At the LDA level, NaAlSSe [R3m] shows a formation energy of -1.0 eV/atom.
According to GGA-PBEsol, cubic WCo₂Al [#225] (no spin) has a volume of 12 Å³/atom.